First-principles data

crystal, space group, system, method, remark, result, experiment
Au3Ag7Sn, P3m1, "neutral Sn interstitial, 33-atom cell", HSE12, -, density of states within about 0.4 eV of the Fermi level 0.235 states/eV per atom, -
TiPd2, -, "slab model of the (001) surface, roughly 9 Å in thickness, outermost Pd sites occupied by Pt", PBEsol, -, work function 5.05 eV, -
Y2C, Fd-3m, -, r²SCAN, -, calculated band gap 0.00 eV, "Y2C (R-3m): band gap 0 eV (metallic, no gap)"
W2B3, Imm2, -, N12, doubtful: it includes the strain energy of another functional's geometry, energy of formation -0.42 eV/atom, -
Sc3PdGa5, P-62m, -, PET-MAD-S 1.6 (machine-learned potential), -, shear modulus (Hill average) 59.93 GPa; Young's modulus (Hill average) 148.4 GPa; elastic constant C11 159.1 GPa; elastic constant C12 49.21 GPa; elastic constant C13 65.39 GPa; elastic constant C33 174.4 GPa, -
Sr2LaAg6, -, "slab model of the (10-10) surface, film thickness ca. 14 Å, Miller–Bravais indices {11-20} in the hexagonal parent, Cd substitution at the outermost Ag positions", HSE06, -, work function 3.52 eV, -
La2Pd4Sb3As, P-4m2, "neutral Sb-on-Pd antisite (site 3 of 3), 30-atom cell", r²SCAN, -, density of states within about 0.4 eV of the Fermi level 0.422 states/eV per atom, -
Mo2Ir3B5, Imm2, "point defect V_Ir (q = 0) (4-fold site), 50-atom simulation cell, with respect to the elemental phases", HSE06, doubtful: it includes the strain energy of another functional's geometry, defect formation energy 4.02 eV, -
SrCa2Te3, Immm, -, r²SCAN+D3(BJ), doubtful, mean electron mass 0.35 m_e, -
LuScS2Br2, -, 2D sheet, HSE06, -, electron affinity 4.08 eV, -
NbSnS3Se, Ima2, -, PET-OMat-S (machine-learned potential), -, volume 25.1 Å³/atom, -
W5Ag, -, "slab model of the (010) surface, ~14 Å slab cut parallel to the {100} planes of the cubic parent structure", HSE12s, -, density of states within about 0.2 eV of the Fermi level 0.718 states/eV per atom, -
ZrTeS2, Pm, -, r²SCAN+D3(BJ), -, density of states within about 0.4 eV of the Fermi level 0.142 states/eV per atom; energy of mixing from ZrS3 and ZrTe3 in the P21/m structure 91.35 meV/atom, -
AgAlSeSO8, Cm, -, r²SCAN, doubtful, hole mass (harmonic mean over directions) 4.142 m_e, -
Cu3Sn(111), Pm-3m, 6.6 Å thick film, PBEsol, doubtful, density of states within about 0.2 eV of the Fermi level 0.318 states/eV per atom, -
TlF3, Pnma, -, HSE06, -, calculated band gap 3.23 eV, -
Hf3Sn2Se5Te5, P1, "neutral Te vacancy (site 3 of 5), 30-atom cell", HSE06+D3(BJ), -, density of states within about 0.4 eV of the Fermi level 0.165 states/eV per atom, -
TiCoSi, P4/nmm, "neutral Ti-on-Si antisite, 24-atom cell, from the pure elements", LDA, doubtful: it includes the strain energy of another functional's geometry, defect formation energy 2.74 eV, -
Cs2HfBr5I, I4mm, -, r²SCAN, -, lattice constant a 7.888 Å; lattice constant c 11.11 Å; density 4.665 g/cm³; mean distance to the nearest neighbour 2.931 Å; mean distance from Br to its nearest neighbour 2.607 Å, -
MoIr5, C2/m, -, PBEsol, without LO-TO splitting, top optical phonon 201 cm-1, -
PdNi6, R-3m, -, MACE-MPA-0 (machine-learned potential), -, elastic constant C44 79.95 GPa; Poisson's ratio (Hill average) 0.311; longitudinal speed of sound in a polycrystal 5.918 km/s; transverse speed of sound in a polycrystal 3.101 km/s; elastic Debye temperature 454.9 K, -
Cr2ZrS4, C2/m, -, PBEsol, -, bulk modulus 92 GPa, -
Cu2GeS3, Imm2, -, v2-sregTM, -, density of states within about 0.4 eV of the Fermi level 0.119 states/eV per atom, -
CuO2, R-3m, "2D sheet, layer count 2", rev-vdW-DF2, -, cleavage energy 0.51 J/m2, -